Computed values

Crystal; System; Theory; Remark; Result
amorphous Ga-Zn oxide (Ga:Zn = 1:1); "O atom (bonded to 2 Ga and 2 Zn; to 2 Ga and 1 Zn without the defect; 2.70 Å from the defect) at an O vacancy (charge +2; the missing O was bonded to 2 Ga and 1 Zn; nearest metals Zn at 1.5 Å, Ga at 2.1 Å, Ga at 2.9 Å, Zn at 3.1 Å and Ga at 3.3 Å)"; r2SCAN; "such values missed their lab check; a learned potential made the glass; includes a lasting rearrangement of the glass"; "¹⁷O NMR quadrupolar coupling parameter C_Q -3.47 MHz; electric-field-gradient (EFG) asymmetry η 0.88"
amorphous oxide with a metal composition of In:Ga:Zn = 1:1:4; O atom (bonded to 4 Zn at 1.93 to 2.05 Å), defect-free, quenched sample 6; LAK on r2SCAN geometries; "such values missed their lab check; a learned potential made the glass"; ¹⁷O NMR quadrupolar coupling parameter C_Q 3.38 MHz
amorphous Ga-Zn oxide (Ga:Zn = 1:5); "O atom (bonded to 4 Zn; 3.22 Å from the defect) at an O vacancy holding one H (charge +1; as H on metal; the missing O was bonded to 1 Ga and 3 Zn; nearest metals Ga at 1.8 Å, Zn at 2.0 Å, Zn at 2.5 Å, Zn at 2.7 Å and Ga at 3.2 Å)"; LAK on r2SCAN geometries; "such values missed their lab check; a learned potential made the glass"; ¹⁷O NMR quadrupolar coupling parameter C_Q -2.34 MHz
amorphous In-Ga-O with In:Ga = 2:1; O atom (bonded to 2 In and 1 Ga at 1.87 to 2.19 Å), defect-free, quenched sample 3; r2SCAN with semicore states; "such values missed their lab check; a learned potential made the glass"; ¹⁷O NMR quadrupolar coupling parameter C_Q 3.58 MHz